First-principles data

* SnGe7SeTe7 (space group P1), neutral Se-on-Ge antisite (site 7 of 7), 32-atom cell, from the pure elements: GGA-PBEsol formation energy 0.97 eV
* ordered SnS1.6Se0.4 (space group C2/m, no. 12): r2SCAN+D3(BJ)-ATM hole mass (harmonic mean over directions) 0.628 m_e
* Al2GaMgZn (space group I4mm, no. 107), In-for-Al substitution, 1-in-10 replacement: N12 density of states within about 0.4 eV of the Fermi level 0.243 states/eV per atom
* Co2PdSb4Ti8 (space group C2, no. 5), Hf-for-Ti substitution, 1-in-16 replacement: HSE density of states within about 0.4 eV of the Fermi level 0.536 states/eV per atom